Calculated properties

rev-vdW-DF2 on r2SCAN+rVV10 geometries predicts that the reaction Si-C + H2S → Si-SH + H-C of one molecule with one Si-C bond in organosilicate glass (SiCOH) with CH2 as a quarter of its bridges (modelled as Si32C16O48H32) (at the bond with the lowest transition state found) (remark: barely checked against measurements; the glass is a bond-switching model; probably about 0.2 eV too low, to judge by coupled cluster on molecules) has an activation barrier ΔE‡ referenced to the molecule's most stable precursor state at the bond of 2.31 eV.